Relaxed structures from a DFT study of a Si dangling bond (backed by two Si and one O) near the interface of HfSiO4 on Si(001)

They can include metastable forms and reference structures, such as a clean host or a free molecule. Learned potentials proposed many of the starting structures, and made any amorphous part.

A reaction's end (H4Hf19O88Si123, charge +1, net moment 1 μB), relaxed in r2SCAN:
234
Lattice="10.8885 0 0 0 10.8885 0 -1.2979 0.0441 32.6726" pbc="T T T"
O 9.242 1.433 0.138
O 1.205 3.941 0.059
O 3.594 6.821 0.073
Si 0.252 5.229 0.447
Si 4.828 5.778 0.431
Si 5.628 10.25 0.44
Si 8.102 2.506 0.624
Si 7.434 8.654 0.614
Si 10.349 0.352 0.68
Si 2.281 2.887 0.736
Si 2.551 7.932 0.718
Si 9.329 4.186 1.722
Si 6.481 1.242 1.758
Si 6.453 6.878 1.786
Si 3.844 9.534 1.847
Si 3.845 4.154 1.894
Si 9.19 9.572 1.873
Si 1.042 1.417 2.034
Si 1.105 6.73 2.053
Si 5.19 2.688 3.141
Si 7.888 5.492 3.078
Si 10.558 8.175 3.212
Si 2.467 10.89 3.22
Si 7.856 0.028 3.27
Si 10.579 2.849 3.279
Si 5.125 8.154 3.273
Si 2.506 5.431 3.376
Si 6.562 4.089 4.487
Si 3.806 1.388 4.567
Si 9.225 1.427 4.592
Si 9.19 6.819 4.555
Si 1.081 9.527 4.557
Si 6.501 9.535 4.612
Si 1.08 4.104 4.675
Si 3.823 6.829 4.688
Si 5.145 0.027 5.949
Si 10.613 0.033 5.906
Si 7.875 2.77 5.943
Si 5.216 5.429 5.932
Si 10.573 5.49 5.949
Si 2.443 2.712 5.972
Si 2.422 8.2 5.974
Si 7.861 8.168 5.955
Si 1.074 1.357 7.325
Si 6.516 1.395 7.292
Si 3.822 4.094 7.291
Si 9.236 4.116 7.322
Si 1.051 6.838 7.307
Si 6.527 6.799 7.337
Si 3.788 9.562 7.331
Si 9.25 9.551 7.268
Si 7.882 0.013 8.625
Si 2.437 5.467 8.623
Si 2.436 0.023 8.706
Si -0.291 2.736 8.669
Si 5.172 2.749 8.663
Si 7.886 5.455 8.71
Si -0.294 8.202 8.656
Si 5.146 8.175 8.678
Si 3.828 1.402 10.031
Si 9.208 1.369 10.012
Si 1.103 4.106 10
Si 3.765 6.81 10.029
Si 9.251 6.847 10.034
Si 1.064 9.53 10.039
Si 6.536 9.549 10.015
Si 6.509 4.09 10.064
Si -0.307 0.015 11.356
Si 5.194 0.037 11.378
Si 7.847 2.69 11.415
Si 2.493 2.79 11.374
Si -0.27 5.461 11.351
Si 5.131 5.467 11.399
Si 2.42 8.175 11.409
Si 7.871 8.179 11.403
Si 1.091 1.401 12.62
Si 9.246 4.089 12.671
Si 3.849 9.54 12.704
Si 3.823 4.123 12.831
Si 1.085 6.777 12.78
Si 6.483 6.825 12.757
Si 9.196 9.604 12.765
Si 6.49 1.354 12.857
Si 2.479 0.08 13.944
Si -0.218 2.752 13.965
Si 7.802 5.347 14.021
Si -0.548 7.979 13.98
Si 5.181 8.249 14.146
Si 2.462 5.486 14.208
Si 7.856 10.872 14.238
Si 5.137 2.734 14.251
H 0.37 8.63 15.199
Si 9.318 1.452 15.341
Si 1.061 4.062 15.435
Si 8.996 6.752 15.445
Si 3.659 1.367 15.547
Si 3.857 6.88 15.539
Si 6.573 4.061 15.601
Si 1.368 9.819 15.602
Si 6.534 9.499 15.694
Si -0.504 5.312 16.6
Si 5.59 5.865 16.733
Si -0.127 0.296 16.759
Si 8.343 2.982 16.821
Si 2.054 2.528 16.933
Si 7.277 7.542 16.916
Si 2.85 8.527 16.902
Si 4.941 10.796 16.862
O 9.357 4.213 17.265
O 0.882 1.429 17.474
O 0.303 6.242 17.648
O 3.972 9.604 17.596
O 5.39 0.853 18.122
O 8.184 2.044 18.108
H 5.193 5.51 18.116
O 2.12 8.189 18.308
O 2.47 3.056 18.397
O 7.62 7.522 18.51
Hf 0.588 7.178 19.329
O 3.159 0.654 19.598
Si 4.793 1.014 19.617
O -0.349 0.429 19.782
O 9.906 8.557 19.761
Hf 8.828 1.718 19.971
Hf 1.54 2.124 19.979
O 9.827 5.887 20.005
Hf 3.215 9.431 19.971
O -0.1 3.266 20.144
O 4.161 7.738 20.124
O 5.099 2.457 20.247
O 7.491 0.39 20.305
O 4.344 5.056 20.269
O 1.948 6.253 20.333
O 1.262 9.22 20.329
O 8.333 3.644 20.437
Hf 8.24 7.28 20.388
Si -0.244 9.841 20.494
O 5.191 10.545 20.485
Si 9.723 4.39 20.723
Si 3.517 6.371 20.761
Si 4.254 3.629 21.027
O 2.709 3.184 21.105
O 7.596 8.988 21.277
Si 6.617 10.362 21.457
O 7.045 6.223 21.665
O 1.385 0.952 21.86
O 9.329 1.66 22.094
O 3.162 9.774 22.071
O -0.634 9.915 22.054
O 9.958 4.732 22.298
O 3.611 6.568 22.341
O 9.299 7.361 22.343
O 4.909 3.887 22.518
O 5.732 9.246 22.613
Si 2.658 0.319 22.72
O 6.914 0.574 22.661
O 3.83 1.371 22.914
Si 8.023 1.674 23.125
Si 9.667 6.038 23.226
Hf 7.35 8.006 23.211
Hf -0.187 0.394 23.316
O 7.359 3.123 23.368
Hf 6.558 5.034 23.353
Hf 4.139 8.186 23.353
O 5.74 6.971 23.918
O 2.084 8.005 24.026
O 1.839 0.039 24.101
O 8.255 5.915 24.061
Hf 4.556 2.692 24.219
O 0.052 6.19 24.18
O 8.915 1.003 24.348
O 7.839 9.159 24.659
Si 1.347 6.827 24.886
O -0.237 10.02 24.947
O 5.667 1.312 25.017
O 5.62 4.383 25.172
O 2.447 5.675 25.219
O 3.974 9.226 25.17
O 2.992 3.119 25.339
Hf 1.745 9.44 25.732
Hf 8.866 10.33 25.807
Si 2.518 4.4 26.217
O 0.962 7.688 26.204
Si 5.909 1.103 26.581
Si 4.53 9.276 26.698
O 7.447 0.691 26.913
O -1.056 1.184 26.946
O 1.057 4.295 26.936
O 5.652 8.167 27.066
O 5.065 10.736 27.09
Hf 5.707 4.428 27.227
O 1.198 10.636 27.218
O 5.62 2.5 27.304
O 8.98 9.172 27.403
O 3.582 4.615 27.452
O 3.157 9.109 27.523
O 7.624 4.723 27.74
Si 0.208 0.789 27.82
O 1.135 2.026 28.393
O 5.184 6.151 28.649
Si 5.799 7.657 28.626
Hf 8.405 1.109 28.679
Hf 0.597 4.103 28.784
O 9.567 3.214 28.889
Si 8.472 8.896 28.904
Si 8.645 4.608 28.991
O 7.383 7.684 29.001
O 3.54 0.853 29.059
O -0.924 5.619 29.062
O -0.591 0.314 29.184
O 5.251 3.816 29.54
O 7.839 10.275 29.46
Si 2.313 1.704 29.576
O 1.62 5.726 29.641
O 4.905 8.578 29.587
Hf 3.676 5.053 29.701
Hf 3.346 9.787 29.663
O 7.17 2.081 29.787
O -1.086 8.517 29.82
O 2.407 3.316 29.897
O 1.614 8.78 29.924
O 7.722 4.559 30.334
Si 6.546 3.408 30.429
Hf 0.176 7.024 30.393
O 1.578 0.675 30.603
Hf 0.195 10.107 30.734
O 3.982 5.39 31.591
O 3.846 10.269 31.565
O -0.951 6.107 31.721
H 6.563 8.292 31.92
O 6.107 3.198 31.963
O -1.045 10.796 32.04
O 0.403 8.433 32.058
H 1.689 2.225 32.319

A reaction's end (H4Hf19O88Si123, charge +1, net moment 1 μB), relaxed in HSE06:
234
Lattice="10.8885 0 0 0 10.8885 0 -1.2979 0.0441 32.6726" pbc="T T T"
O 1.193 3.937 0.1
O 3.6 6.82 0.106
O 9.249 1.429 0.166
Si 4.828 5.773 0.442
Si 0.248 5.23 0.466
Si 5.624 10.248 0.457
Si 8.108 2.503 0.634
Si 7.428 8.658 0.641
Si 10.351 0.347 0.705
Si 2.55 7.928 0.73
Si 2.274 2.887 0.762
Si 9.327 4.185 1.736
Si 6.482 1.241 1.766
Si 6.451 6.875 1.8
Si 3.844 4.153 1.908
Si 3.842 9.529 1.863
Si 9.184 9.575 1.895
Si 1.039 1.415 2.059
Si 1.102 6.732 2.067
Si 5.192 2.686 3.15
Si 7.888 5.492 3.09
Si 10.555 8.176 3.227
Si 2.468 10.886 3.235
Si 7.851 0.031 3.284
Si 10.575 2.852 3.294
Si 5.124 8.151 3.283
Si 2.505 5.431 3.386
Si 6.563 4.088 4.491
Si 3.808 1.387 4.573
Si 9.221 1.429 4.599
Si 9.189 6.819 4.563
Si 1.079 9.526 4.567
Si 6.498 9.534 4.617
Si 1.08 4.105 4.683
Si 3.821 6.829 4.695
Si 10.611 0.034 5.912
Si 5.218 5.428 5.937
Si 5.144 0.025 5.957
Si 2.444 2.711 5.978
Si 7.874 2.773 5.952
Si 10.574 5.492 5.958
Si 2.421 8.199 5.983
Si 7.862 8.17 5.962
Si 1.072 1.356 7.324
Si 6.515 1.394 7.291
Si 3.822 4.095 7.288
Si 9.237 4.116 7.324
Si 1.051 6.839 7.312
Si 6.529 6.799 7.335
Si 3.786 9.562 7.331
Si 9.249 9.553 7.269
Si 7.881 0.016 8.632
Si 2.443 5.467 8.63
Si 2.428 0.017 8.71
Si -0.287 2.738 8.676
Si 5.168 2.748 8.663
Si 7.888 5.458 8.714
Si -0.296 8.206 8.661
Si 5.15 8.178 8.681
Si 3.819 1.398 10.016
Si 9.213 1.37 10.008
Si 1.104 4.111 10
Si 3.77 6.817 10.025
Si 9.25 6.852 10.029
Si 1.063 9.526 10.044
Si 6.538 9.548 10.013
Si 6.507 4.091 10.051
Si 5.179 0.034 11.371
Si 7.847 2.696 11.408
Si 2.489 2.782 11.377
Si -0.253 5.485 11.354
Si 5.138 5.47 11.397
Si 2.42 8.166 11.422
Si 7.881 8.188 11.409
Si -0.323 10.892 11.368
Si 1.101 1.376 12.61
Si 9.244 4.118 12.635
Si 6.488 6.834 12.745
Si 3.831 9.555 12.7
Si 6.481 1.352 12.823
Si 3.829 4.121 12.809
Si 1.069 6.798 12.8
Si 9.225 9.554 12.779
Si -0.238 2.758 13.921
Si 2.44 0.043 13.997
Si 7.854 5.399 14.031
Si -0.323 8.165 14.14
Si 5.166 8.244 14.135
Si 5.153 2.747 14.226
Si 2.47 5.478 14.192
Si 7.834 10.856 14.191
Si 9.299 1.439 15.26
Si 1.059 4.037 15.392
Si 9.083 6.825 15.405
Si 1.147 9.549 15.364
Si 3.67 1.388 15.484
Si 3.855 6.874 15.535
Si 6.606 4.074 15.553
Si 6.519 9.489 15.669
Si -0.147 0.174 16.557
Si -0.496 5.306 16.571
Si 5.624 5.871 16.696
Si 8.362 2.956 16.787
Si 2.73 8.535 16.816
Si 4.891 10.793 16.818
Si 1.995 2.432 16.873
Si 7.326 7.538 16.886
O 9.366 4.196 17.199
O 0.892 1.25 17.274
O 3.839 9.649 17.481
H 9.979 10.327 17.592
O 0.306 6.188 17.656
O 5.347 0.81 18.106
O 8.22 2.045 18.092
H 5.24 5.501 18.079
O 2.056 8.222 18.263
O 2.332 2.952 18.357
O 7.641 7.535 18.486
Hf 0.585 7.171 19.305
O 3.153 0.651 19.62
Si 4.784 1.005 19.608
O -0.318 0.449 19.828
O 9.917 8.565 19.767
Hf 3.196 9.433 19.939
Hf 8.835 1.721 19.967
Hf 1.528 2.118 20.027
O 9.817 5.889 20.005
O 4.151 7.743 20.045
O 5.088 2.458 20.215
O -0.109 3.266 20.163
O 4.352 5.061 20.247
O 7.494 0.4 20.305
O 1.96 6.258 20.295
O 1.267 9.211 20.339
O 8.333 3.642 20.436
Hf 8.243 7.294 20.371
Si -0.23 9.845 20.506
O 5.195 10.547 20.479
Si 9.716 4.395 20.724
Si 3.527 6.387 20.713
Si 4.264 3.637 21.009
O 2.721 3.198 21.098
O 7.592 8.993 21.269
Si 6.619 10.367 21.449
O 7.059 6.234 21.661
O 1.391 0.958 21.892
O 9.328 1.657 22.103
O 3.167 9.774 22.063
O -0.619 9.912 22.063
O 9.952 4.741 22.295
O 3.627 6.615 22.287
O 9.296 7.367 22.337
O 4.921 3.886 22.499
O 5.736 9.249 22.61
Si 2.664 0.307 22.73
O 6.919 0.57 22.66
O 3.825 1.366 22.931
Si 8.023 1.669 23.127
Si 9.665 6.048 23.218
Hf 7.352 8.009 23.198
Hf -0.187 0.392 23.324
Hf 6.569 5.038 23.339
O 7.353 3.114 23.37
Hf 4.143 8.194 23.352
O 5.742 6.967 23.898
O 2.097 7.992 24.039
O 8.257 5.92 24.054
O 1.84 10.906 24.105
Hf 4.565 2.697 24.209
O 0.053 6.197 24.167
O 8.913 0.997 24.351
O 7.853 9.139 24.662
Si 1.343 6.822 24.888
O 5.665 1.323 25.025
O -0.239 10.029 24.958
O 5.628 4.387 25.164
O 2.433 5.666 25.225
O 3.966 9.223 25.185
O 3.008 3.125 25.337
Hf 1.737 9.436 25.735
Hf 8.857 10.321 25.809
Si 2.522 4.393 26.219
O 0.953 7.683 26.199
Si 5.906 1.108 26.584
Si 4.518 9.287 26.711
O 7.438 0.677 26.919
O 1.07 4.273 26.945
O -1.068 1.174 26.966
O 5.636 8.181 27.084
O 5.049 10.75 27.09
Hf 5.712 4.433 27.219
O 1.186 10.634 27.22
O 5.638 2.507 27.307
O 8.971 9.177 27.418
O 3.589 4.613 27.452
O 3.149 9.121 27.538
O 7.624 4.728 27.744
Si 0.198 0.777 27.832
O 1.121 2.013 28.409
O 5.177 6.15 28.649
Si 5.784 7.658 28.636
Hf 8.398 1.101 28.683
Hf 0.591 4.094 28.786
O 9.561 3.212 28.887
Si 8.462 8.897 28.915
Si 8.642 4.601 28.992
O 7.367 7.694 29.011
O 3.525 0.844 29.084
O -0.926 5.608 29.073
O -0.599 0.307 29.196
O 7.838 10.273 29.477
Si 2.297 1.694 29.589
O 5.254 3.819 29.556
O 4.886 8.564 29.603
Hf 3.674 5.042 29.707
O 1.61 5.713 29.651
Hf 3.336 9.781 29.684
O 7.172 2.081 29.793
O -1.098 8.509 29.833
O 2.398 3.307 29.896
O 1.599 8.782 29.937
O 7.723 4.553 30.335
Si 6.55 3.404 30.435
Hf 0.165 7.014 30.4
O 1.565 0.669 30.619
Hf 0.181 10.1 30.748
O 3.966 5.385 31.601
O 3.84 10.262 31.587
O -0.946 6.098 31.739
H 6.561 8.299 31.949
O 6.123 3.193 31.971
O 0.408 8.42 32.067
O -1.038 10.78 32.077
H 1.67 2.226 32.339

A reaction's end (H4Hf19O88Si123, charge +1, net moment 1 μB), relaxed in HSE06:
234
Lattice="10.8885 0 0 0 10.8885 0 -1.2979 0.0441 32.6726" pbc="T T T"
O 1.191 3.939 0.102
O 3.594 6.818 0.104
O 9.246 1.427 0.165
Si 0.244 5.229 0.474
Si 4.822 5.773 0.452
Si 5.622 10.248 0.468
Si 8.104 2.5 0.638
Si 7.423 8.655 0.649
Si 10.348 0.345 0.705
Si 2.548 7.928 0.736
Si 2.271 2.887 0.767
Si 9.322 4.183 1.742
Si 6.48 1.241 1.775
Si 6.446 6.873 1.809
Si 3.84 4.152 1.916
Si 3.839 9.529 1.871
Si 9.183 9.573 1.899
Si 1.037 1.413 2.061
Si 1.099 6.733 2.073
Si 7.883 5.489 3.097
Si 5.188 2.686 3.157
Si 10.551 8.175 3.233
Si 2.463 10.885 3.242
Si 7.85 0.028 3.288
Si 10.573 2.848 3.297
Si 5.12 8.149 3.29
Si 2.501 5.431 3.392
Si 6.558 4.086 4.503
Si 3.804 1.386 4.582
Si 9.22 1.425 4.605
Si 9.185 6.817 4.572
Si 1.075 9.525 4.577
Si 6.495 9.533 4.625
Si 1.075 4.103 4.688
Si 3.816 6.827 4.704
Si 10.606 0.033 5.92
Si 5.211 5.428 5.944
Si 5.141 0.023 5.96
Si 2.439 2.711 5.982
Si 7.873 2.767 5.953
Si 10.571 5.489 5.961
Si 2.417 8.196 5.989
Si 7.857 8.168 5.967
Si 1.069 1.356 7.334
Si 6.514 1.391 7.298
Si 3.815 4.095 7.299
Si 9.235 4.11 7.328
Si 1.048 6.835 7.32
Si 6.523 6.798 7.345
Si 3.783 9.559 7.339
Si 9.244 9.55 7.28
Si 7.874 0.012 8.636
Si 2.435 5.465 8.638
Si 2.425 0.015 8.708
Si -0.289 2.739 8.679
Si 5.168 2.746 8.659
Si 7.883 5.448 8.707
Si -0.299 8.2 8.662
Si 5.143 8.176 8.685
Si 3.821 1.398 10.016
Si 9.21 1.369 10.012
Si 1.099 4.11 10.019
Si 3.762 6.817 10.038
Si 9.247 6.835 10.026
Si 1.059 9.525 10.047
Si 6.528 9.547 10.026
Si 6.501 4.091 10.057
Si 5.166 0.036 11.375
Si 7.843 2.696 11.401
Si 2.501 2.78 11.369
Si -0.263 5.485 11.365
Si 5.132 5.468 11.397
Si 2.412 8.168 11.422
Si 7.873 8.164 11.388
Si -0.322 10.894 11.358
Si 1.121 1.365 12.605
Si 9.23 4.107 12.654
Si 9.232 9.519 12.746
Si 3.816 9.558 12.717
Si 6.481 1.358 12.823
Si 3.827 4.123 12.822
Si 1.06 6.806 12.811
Si 6.484 6.826 12.754
Si -0.189 2.775 13.886
Si 2.425 0.042 14.015
Si 7.855 5.41 14.038
Si -0.335 8.172 14.149
Si 5.161 8.247 14.124
Si 7.799 10.777 14.129
Si 5.145 2.734 14.235
Si 2.455 5.481 14.187
Si 9.431 1.237 15.081
Si 1.043 4.057 15.42
Si 9.064 6.846 15.423
Si 1.117 9.555 15.412
Si 3.659 1.391 15.5
Si 3.817 6.908 15.522
Si 6.509 4.172 15.562
H 8.54 2.355 15.683
Si 6.501 9.489 15.682
Si -0.498 5.357 16.57
Si -0.13 0.188 16.656
Si 5.562 5.953 16.721
Si 2.725 8.549 16.825
Si 4.888 10.806 16.818
Si 2.025 2.48 16.874
Si 7.311 7.561 16.897
Si 8.151 3.225 17.002
O 0.894 1.317 17.288
O 9.345 4.271 17.269
O 3.84 9.66 17.497
O 0.334 6.216 17.651
O 5.357 0.825 18.105
O 8.199 2.065 18.066
H 5.195 5.539 18.096
O 2.083 8.219 18.283
O 2.374 2.986 18.363
O 7.635 7.53 18.496
Hf 0.603 7.17 19.316
O 3.163 0.661 19.621
Si 4.794 1.011 19.607
O -0.336 0.421 19.771
O 9.923 8.553 19.753
Hf 3.205 9.432 19.925
Hf 8.854 1.702 19.97
Hf 1.566 2.143 20.022
O 9.832 5.885 19.998
O 4.165 7.749 20.065
O 5.104 2.462 20.218
O -0.093 3.261 20.161
O 7.504 0.396 20.291
O 4.378 5.067 20.255
O 1.979 6.252 20.304
O 1.272 9.209 20.337
O 8.349 3.638 20.385
Hf 8.25 7.29 20.374
Si -0.229 9.835 20.486
O 5.206 10.55 20.471
Si 9.726 4.391 20.712
Si 3.544 6.388 20.725
Si 4.288 3.644 21.017
O 2.741 3.216 21.106
O 7.603 8.994 21.265
Si 6.624 10.365 21.446
O 7.07 6.231 21.663
O 1.396 0.959 21.869
O -0.623 9.923 22.04
O 9.327 1.66 22.073
O 3.177 9.779 22.053
O 9.939 4.732 22.286
O 3.643 6.606 22.299
O 9.309 7.367 22.331
O 4.937 3.886 22.508
O 6.926 0.581 22.644
O 5.748 9.255 22.604
Si 2.669 0.312 22.716
O 3.824 1.376 22.925
Si 8.032 1.677 23.115
Si 9.672 6.044 23.211
Hf 7.364 8.014 23.199
Hf -0.177 0.387 23.315
Hf 4.151 8.201 23.348
O 7.379 3.127 23.358
Hf 6.576 5.042 23.356
O 5.755 6.978 23.901
O 2.107 7.994 24.03
O 8.269 5.93 24.057
O 0.069 6.187 24.147
O 1.841 10.908 24.088
Hf 4.558 2.702 24.218
O 8.93 1.006 24.331
O 7.859 9.157 24.652
Si 1.351 6.822 24.877
O -0.236 10.03 24.942
O 5.667 1.327 25.019
O 5.632 4.386 25.165
O 2.439 5.669 25.225
O 3.974 9.227 25.176
O 3 3.128 25.341
Hf 1.746 9.436 25.731
Hf 8.867 10.331 25.808
Si 2.521 4.399 26.225
O 0.95 7.686 26.183
Si 5.909 1.109 26.579
Si 4.519 9.286 26.707
O 7.444 0.687 26.911
O 1.068 4.283 26.948
O -1.063 1.178 26.959
O 5.634 8.175 27.076
O 5.058 10.746 27.083
Hf 5.71 4.432 27.234
O 1.188 10.646 27.198
O 5.629 2.505 27.301
O 8.976 9.18 27.408
O 3.589 4.618 27.454
O 3.145 9.124 27.523
O 7.625 4.723 27.749
Si 0.203 0.782 27.827
O 1.126 2.017 28.406
Si 5.787 7.66 28.631
Hf 8.403 1.104 28.681
O 5.178 6.152 28.653
Hf 0.594 4.097 28.791
O 9.564 3.209 28.889
Si 8.469 8.898 28.908
Si 8.644 4.598 28.997
O 7.371 7.696 28.998
O 3.527 0.845 29.081
O -0.926 5.604 29.076
O -0.592 0.306 29.188
O 7.843 10.274 29.466
Si 2.301 1.696 29.589
O 5.258 3.823 29.551
O 4.89 8.572 29.593
Hf 3.673 5.045 29.719
O 1.611 5.715 29.656
Hf 3.341 9.787 29.697
O 7.17 2.082 29.783
O -1.094 8.508 29.827
O 2.402 3.309 29.896
O 1.605 8.788 29.937
O 7.725 4.55 30.339
Si 6.551 3.402 30.436
Hf 0.166 7.015 30.413
O 1.567 0.671 30.617
Hf 0.182 10.102 30.751
O 3.964 5.384 31.608
O 3.842 10.262 31.592
O -0.948 6.098 31.743
O 6.12 3.186 31.969
H 6.55 8.296 31.954
O 0.409 8.422 32.067
O -1.044 10.784 32.07
H 1.667 2.232 32.34
